DFT results

When the (110) surface of CuTe [Fm-3m] (5.7 Å film) is calculated with DFT-LDA (remark: doubtful: it includes the strain energy of another functional's geometry), the specific surface energy is 0.83 J m⁻². We ran DFT (r2SCAN) on HfZr₂TiN₄ [#123] and found that its calculated VBM–CBM gap is 0.00 eV. When GeSn4SiN8 [Pm] is calculated with MACE-MPA-0 (machine-learned potential), the enthalpy of formation is -0.02 eV per atom. When the (11-20) surface of CoPd [#187] (7.9 Å thick film) is calculated with DFT (PBE), the work function φ is 4.35 eV.